r2SCAN+rVV10 gives Ru diffusion along the coincidence interface of Cu(111) with two sheets of graphene (matched at 12:13 surface cells, rotated by 16.1°, graphene strained by -1.5% and -1.5%) (remark: the same calculation in r2SCAN missed its lab check; an idealized interface) an activation energy including any defect formation (along [-101]) of 1.98 eV, an activation energy including any defect formation (along [1-21]) of 1.98 eV, an activation energy in the easiest direction minus the bulk's of -0.54 eV and an activation energy in the easiest direction minus the bulk's, plus the segregation energy of -0.39 eV. RPBE gives Mg diffusion in bulk hcp Ru (remark: the same calculation in r2SCAN missed its lab check) an activation energy including any defect formation of 4.54 eV. PBEsol predicts that Ti diffusion along the coincidence interface of Mo(110) with Si-terminated 3C-SiC(111) (matched at 6:5 surface cells, rotated by 19.5°, SiC strained by 2.3% and 0.2%) (remark: the same calculation in r2SCAN missed its lab check; an idealized interface; may depend on the cell's width) has an activation energy including any defect formation (along [-111]) of 3.03 eV, an activation energy including any defect formation (along [1-12]) of 3.03 eV, an activation energy in the easiest direction minus the bulk's of -1.35 eV and an activation energy in the easiest direction minus the bulk's, plus the segregation energy of -1.47 eV. r2SCAN gives grain boundary diffusion of O along the Σ7 (321)[1̄11] symmetric tilt boundary in fcc Au (remark: this method missed its lab check) an activation energy including any defect formation (along [-111]) of 0.29 eV, an activation energy including any defect formation (along [1-45]) of 0.43 eV, an activation energy in the easiest direction minus the bulk's of -0.28 eV and an activation energy in the easiest direction minus the bulk's, plus the segregation energy of -0.66 eV. RPBE gives N diffusion along the Σ3 (111)[1-10] symmetric tilt grain boundary in fcc Cu (remark: the same calculation in r2SCAN missed its lab check) an activation energy including any defect formation (along [1-10]) of 0.95 eV, an activation energy including any defect formation (along [11-2]) of 0.95 eV, an activation energy in the easiest direction minus the bulk's of 0.09 eV and an activation energy in the easiest direction minus the bulk's, plus the segregation energy of 0.02 eV. r2SCAN gives C diffusion along the coincidence interface of Ru(0001) with Ta-terminated WC-type TaN(0001) (matched at 16:13 surface cells, rotated by 13.9°, TaN strained by 2.2% and 2.2%) (remark: this method missed its lab check; an idealized interface; metastable, as the host can rebuild around the defect) an activation energy including any defect formation (along [2-1-10]) of 2.88 eV, an activation energy including any defect formation (along [01-10]) of 2.88 eV, an activation energy in the easiest direction minus the bulk's of 1.42 eV and an activation energy in the easiest direction minus the bulk's, plus the segregation energy of -0.93 eV. r2SCAN gives grain boundary diffusion of Zn along the Σ7 (321)[1̄11] symmetric tilt boundary in fcc Rh (remark: this method missed its lab check) an activation energy including any defect formation (along [-111]) of 1.84 eV and an activation energy including any defect formation (along [1-45]) of 1.84 eV. PBEsol predicts that lateral Ru diffusion within the coincidence-lattice interface of Rh(111) on N-terminated TiN(111) (matched at 16:13 surface cells, rotated by 13.9°, TiN strained by -0.4% and -0.4%) (remark: the same calculation in r2SCAN missed its lab check; an idealized interface) has an activation energy including any defect formation (along [-101]) of 2.44 eV and an activation energy including any defect formation (along [1-21]) of 2.44 eV. PBEsol predicts that Cl migration along the Σ5 (210)[001] symmetric tilt grain boundary in fcc Ir (remark: the same calculation in r2SCAN missed its lab check) has an activation energy including any defect formation (along [001]) of 1.66 eV, an activation energy including any defect formation (along [1-20]) of 2.57 eV, an activation energy in the easiest direction minus the bulk's of -1.81 eV and an activation energy in the easiest direction minus the bulk's, plus the segregation energy of -3.66 eV. PBEsol predicts that Ti diffusion along the coincidence interface of Ru(0001) with N-terminated TiN(111) (matched at 16:13 surface cells, rotated by 13.9°, TiN strained by 0.3% and 0.3%) (remark: the same calculation in r2SCAN missed its lab check; an idealized interface) has an activation energy including any defect formation (along [2-1-10]) of 4.16 eV, an activation energy including any defect formation (along [01-10]) of 4.16 eV, an activation energy in the easiest direction minus the bulk's of -1.17 eV and an activation energy in the easiest direction minus the bulk's, plus the segregation energy of -3.49 eV.